First-principles data

B3LYP-D4/C-PCM with 12 explicit outer waters run on aqueous [Hf(H3SiO4)(OH)5]²⁻, octahedral, singlet, ligand bound by 1 O, protonated at O ×3; ligand, in any protonation state: silicate finished: d_av(Hf–O_ligand) = 2.125 Å, average Hf–OH bond length = 2.118 Å, number of H-bonds donated by the solute to the outer waters = 5, n_HB accepted from outer-shell waters = 10
B3LYP-D4/C-PCM with 12 explicit outer waters run on aqueous [Hf(H3SiO4)(OH)3(H2O)2], octahedral, singlet, ligand bound by 1 O, protonated at O ×3; ligand, in any protonation state: silicate finished: d_av(Hf–O_ligand) = 2.046 Å, average Hf–OH bond length = 2.046 Å, mean Hf–O(water) bond distance = 2.323 Å, number of H-bonds donated by the solute to the outer waters = 8, n_HB accepted from outer-shell waters = 7